Simulation summary

## ThNa₂Br₄Cl₂ (P4₂/mnm), (001) surface
HSE06, as a correction to r2SCAN+rVV10 results
HSE06 depth of the valence band maximum below the vacuum level: 7.54 eV
depth of the HSE06 conduction band minimum below the vacuum level: 2.29 eV

## Th₄Ba₂LiRbCO₃F₁₂ (Cmmm), (001) surface
HSE06, as a correction to r2SCAN+rVV10 results
HSE06 depth of the valence band maximum below the vacuum level: 1.40 eV
depth of the HSE06 conduction band minimum below the vacuum level: -2.68 eV

## HgAs₂O₆ (P3̄1m), (0001) surface
HSE06, with the vacuum from r2SCAN+rVV10 results
HSE06 depth of the valence band maximum below the vacuum level: 7.23 eV
depth of the HSE06 conduction band minimum below the vacuum level: 4.59 eV

## GaSrBaSbO₆ (F4̄3m), (100) surface, against: water
HSE06, as a correction to r2SCAN+rVV10 results
remark: from the mean of two faces 2.4 eV apart; about 1.9 eV more on a face of like energy
HSE06 depth of the valence band maximum below the vacuum level: 5.82 eV
depth of the HSE06 conduction band minimum below the vacuum level: 3.19 eV

## gallium trichloride (P2₁/c), (100) surface, against: GaAs
HSE06, as a correction to r2SCAN+rVV10 results
remark: about 0.4 eV less on a face of like energy
HSE06 depth of the valence band maximum below the vacuum level: 9.05 eV
depth of the HSE06 conduction band minimum below the vacuum level: 3.66 eV

## Cd₂PCl (I4̄2d), (101) surface
HSE06, as a correction to r2SCAN+rVV10 results
remark: from the mean of two faces 0.4 eV apart
HSE06 depth of the valence band maximum below the vacuum level: 6.12 eV
depth of the HSE06 conduction band edge below the vacuum level at the most stable surface: 4.15 eV

## W₂TlCs₃S₈ (Pc), (010) surface, against: water
HSE06, as a correction to r2SCAN+rVV10 results
HSE06 depth of the valence band maximum below the vacuum level: 6.11 eV
depth of the HSE06 conduction band minimum below the vacuum level: 3.22 eV

## Cd2SiTe4 (I-4), (110) surface
HSE06, as a correction to r2SCAN+rVV10 results
remark: from the mean of two faces 0.3 eV apart; about 0.5 eV less on a face of like energy
HSE06 depth of the valence band maximum below the vacuum level: 5.90 eV
depth of the HSE06 conduction band minimum below the vacuum level: 4.00 eV

## Dy₆H₈O₃Cl₄ (P3m1), (0001) surface, against: GaAs
HSE06, as a correction to r2SCAN+rVV10 results
remark: from the mean of two unlike faces; 4f levels left out
HSE06 depth of the valence band maximum below the vacuum level: 6.03 eV
depth of the HSE06 conduction band minimum below the vacuum level: 4.05 eV

## ScPaS4 (C2/m), (100) surface
HSE06, with the vacuum from r2SCAN+rVV10 results
HSE06 depth of the valence band maximum below the vacuum level: 6.92 eV
depth of the HSE06 conduction band minimum below the vacuum level: 4.56 eV

## CdZnO2 (Pna21), (100) surface
HSE06, as a correction to r2SCAN+rVV10 results
HSE06 depth of the valence band maximum below the vacuum level: 6.59 eV
depth of the HSE06 conduction band minimum below the vacuum level: 4.98 eV

## Ca₃Cd₇O₁₀H₁₀Cl₁₀ (P3m1), (101̄0) surface
HSE06, as a correction to r2SCAN+rVV10 results
HSE06 depth of the valence band maximum below the vacuum level: 8.34 eV
depth of the HSE06 conduction band edge below the vacuum level at the most stable surface: 4.00 eV

## Al₂Ag₂TeS₃ (C2), (001) surface
HSE06, as a correction to r2SCAN+rVV10 results
remark: from the mean of two faces 0.4 eV apart
HSE06 depth of the valence band maximum below the vacuum level: 6.41 eV
depth of the HSE06 conduction band minimum below the vacuum level: 3.79 eV

## GaPHCl (P3̄m1), (0001) surface
HSE06, as a correction to r2SCAN+rVV10 results
HSE06 depth of the valence band maximum below the vacuum level: 8.24 eV
depth of the HSE06 conduction band edge below the vacuum level at the most stable surface: 5.40 eV

## VLi₂F₆ (R3̄), (0001) surface
HSE06, as a correction to r2SCAN+rVV10 results
HSE06 depth of the valence band maximum below the vacuum level: 9.42 eV
depth of the HSE06 conduction band edge below the vacuum level at the most stable surface: 6.74 eV

## ThBaS₄ (P2₁), (100) surface, against: TiO2
HSE06, with the vacuum from r2SCAN+rVV10 results
HSE06 depth of the valence band maximum below the vacuum level: 5.68 eV
depth of the HSE06 conduction band minimum below the vacuum level: 3.94 eV